Calculated properties

BaAs3(100) slab (space group P21/c), slab thickness = 12.9 Å by r2SCAN+D3(BJ)-ATM -> ionization potential 3.76 eV
Pt4Ca4Si3Ge (space group R3) by GGA-PBEsol -> bulk modulus 87 GPa
TaNb3N4 (space group Imm2) by GGA-PBEsol -> formation energy -1.38 eV per atom
Mg6AuGa (space group I4/mmm), (100) surface, 12.3 Å film by PET-MAD-S 1.6 (machine-learned potential) -> surface energy 0.69 J/m²
Ag2Au2La(100) slab (space group I4/mmm), slab thickness = 4.0 Å by DFT-LDA -> density of states within about 0.2 eV of the Fermi level 0.828 states/eV per atom
SnY2C(10-10) slab (space group P63/mmc), slab thickness = 15.5 Å by r2SCAN meta-GGA -> mean distance to the nearest neighbour 2.615 Å, distance between the film's outermost nuclei 14.34 Å, shortest distance between two atoms 2.343 Å
PtSeTe (space group P3m1), neutral V_Se center (site 4 of 4), 36-atom supercell, referenced to the pure elements by HSE06 hybrid DFT (remark: doubtful: it includes the strain energy of another functional's geometry) -> formation energy 1.56 eV
PtY2Te (space group R3m) by HSE06 hybrid DFT -> computed band gap 0.00 eV
Pd4La3Ca3 (space group C2), Li_Pd center (site 1 of 3), sublattice concentration 1/12 by MACE-MPA-0 (machine-learned potential) -> substitution energy 1.84 eV
Cd2MgSeTe2 (space group Cm), neutral Mg_Cd center (site 3 of 4), 36-atom supercell, referenced to the pure elements by DFT-LDA (remark: doubtful: it includes the strain energy of another functional's geometry) -> formation energy -1.26 eV
Ag5Al2 (space group R-3m), (0001) surface, 15.8 Å film by r2SCAN meta-GGA -> mean distance to the nearest neighbour 2.802 Å, distance between the film's outermost nuclei 13.58 Å, shortest distance between two atoms 2.751 Å
PtCs4O4(010) slab (space group C2/m), slab thickness = 13.2 Å by MACE-MPA-0 (machine-learned potential) -> surface energy 0.39 J/m²